Calculated properties

1. amorphous 3:1:2 indium-gallium-zinc oxide, H atom (of a hydroxyl; nearest O at 0.973 and 2.02 Å; its O has Ga at 1.83 Å (which has 4 O), In at 2.19 Å (6 O)) at interstitial H (charge -1; as a hydroxyl; nearest metals Ga at 2.3 Å, In at 2.6 Å, In at 2.8 Å, In at 2.8 Å and Ga at 3.0 Å): HSE06 on r²SCAN geometries (remark: such values missed their lab check, which had only other elements; a learned potential made the glass; it may ionize in a larger cell; metals trap two of the electrons, and in HSE06 such forms are almost never as stable as charge +1) nuclear quadrupole coupling constant C_Q of ²H 0.266 MHz, asymmetry ηQ of the quadrupole coupling tensor 0.06
2. R3m-structured InGaZnO₄ with 4.9×10²⁰ Nb atoms per cubic centimeter in place of 4% of its Ga atoms, crystal with Ga and Zn in separate layers, periodic array of neutral dopants, at the undoped r2SCAN lattice, site symmetry m, no spin-orbit coupling: TASK on r²SCAN geometries (remark: not checked against measurements) free-electron count per dopant 2
3. amorphous gallium zinc oxide with an atomic Ga:Zn ratio of 1:1, Ga atom (bonded to 4 O; 2.86 Å from the defect) at an O vacancy holding two H (charge +2; as one H on metal and a hydroxyl; the missing O was bonded to 2 Ga and 1 Zn; nearest metals Ga at 1.8 Å, Zn at 2.2 Å, Ga at 2.9 Å, Zn at 3.1 Å and Ga at 3.2 Å): LAK on r²SCAN geometries (remark: such values missed their lab check; a learned potential made the glass) C_Q(⁷¹Ga) -25.8 MHz
4. the reactant complex of the gas-phase ligand exchange MoH(O)2Br + BH3 → MoH2(O)2 + BH2Br, singlet: ωB97X-D3(BJ) B-Br bond distance (bond that forms during the reaction) 4.31 angstrom, B-Br MBO (bond formed on reaction) 0.00
5. rearranged clean β-Si₃N₄(0001) + 9.3 Cl(ads) per nm², removal of one surface atom as SiCl4(g), 1.50 nm² cell: HSE06//r²SCAN+rVV10 (remark: not checked against measurements; a rebuilt layer, which a real surface needn't reach; an upper bound) lowest-energy removal cost among the sites examined, any ligands taken off the surface 0.75 eV
6. OH-terminated GaN(0001) with H₂O replacing OH on one in four of the top Ga atoms, C atom (in C5H16NSi, which has no bond to the surface; bonded to 3 H and Si; C-Si 1.87 Å) of reacted SiMe3(NMe2) (turned into C5H16NSi (with H from the slab, with no bond to the surface)), coverage 0.95 per nm²: r²SCAN ΔSCF on r²SCAN+rVV10 geometries (remark: not checked against measurements; the slab has an unscreened polarization field; the surface is metastable, as it has a lower form; other products may be lower) C 1s BE shift referenced to C attached to 3 H and one Si in TMSDMA vapor 1.07 eV, initial-state contribution to the C 1s core-level shift relative to C bonded to 3 H and Si in gas-phase SiMe3(NMe2) 1.86 eV, final-state term of ΔEB(C 1s) relative to C bonded to 3 H and Si in gaseous (CH3)3SiN(CH3)2 -0.79 eV
7. elementary step SiI₃CH₃* → CH₃* + SiI₃* over silicon-terminated ZrSi₂(021) indexed with c < a < b: harmonic transition-state theory on RPBE//rev-vdW-DF2 (remark: the path may rise further; only an estimate, as no saddle converged; further bonds break past the saddle; the reactant is unbound in this method, so this means little) log10 of the forward rate constant in s⁻¹ at 200 °C 11.5, log10 of the forward rate constant in s⁻¹ at 300 °C 11.7, log10 of the forward rate constant in s⁻¹ at 400 °C 11.8
8. Ru(0001), with a quarter layer of O in hcp hollows (2×2), after adsorbing 15.9 F per nm², reaction HF(g) → F(surface) + 1/2 H2(g), 1.01 nm² cell: rev-vdW-DF2//r²SCAN+rVV10 (remark: r2SCAN+rVV10 missed its lab check; a rebuilt layer, which a real surface needn't reach) mean differential reaction energy over the range from zero to this coverage 0.30 eV
9. clean W(110), reaction Cu(acac)2 → Cu(acac)* + acac* (dissociative adsorption), 1.13 nm² cell: rev-vdW-DF2//r²SCAN+rVV10 (remark: r2SCAN+rVV10 missed its lab check on barriers; a higher saddle may lie on the way; a lower path may exist; crowded by its periodic images; other bonds change too; the saddle covers only a later part of the step; the saddle covers only part of the step) reverse barrier 1.41 eV
10. hydroxylated monoclinic HfO₂(1̄11) with terminal and bridging OH densities of 2.3 and 2.3 nm⁻² respectively, band of the symmetric Hf-O stretch of OH bonded to two Hf (mixed with the bend of OH bonded to two Hf; Hf-O stretch of OH bonded to two Hf; 2 modes per cell) at the reacting site after the step O-H* + HfBr4 → O-HfBr3* + HBr, 1.3 nm² cell: DFT (PBEsol) (remark: not checked against measurements; the product may have lower forms; less sure, as it couples to atoms that were held) IR intensity per cell with the field normal to the surface 18 km/mol
11. amorphous 3:2:1 indium-gallium-zinc oxide, O atom (bonded to 2 In, 1 Ga and 1 Zn; 3.57 Å from the defect) at an O vacancy with two H 2.1 and 4.1 Å away (charge +2; as one H on metal and a hydroxyl; the missing O was bonded to 1 In and 2 Ga; the metals nearest to the vacant site are Ga at 2.4 Å, In at 2.5 Å, Ga at 2.6 Å, In at 3.2 Å and In at 3.3 Å): HSE06 on r²SCAN geometries (remark: such values missed their lab check; a learned potential made the glass) nuclear quadrupole coupling constant C_Q of ¹⁷O 1.22 MHz
12. gaseous BMe3(SMe2)⁺, doublet, cation of: (dimethyl sulfide)trimethylboron: ωB97X-D3(BJ) Hirshfeld charge on B 0.12 e, least positive partial charge on a single methyl ligand from Hirshfeld population analysis 0.00 e, maximum Hirshfeld charge on a single methyl ligand 0.26 e, q_Hirshfeld(SMe₂) 0.61 e, Hirshfeld spin population on the B atom 0.15, lowest Hirshfeld spin population among the CH3 ligands 0.07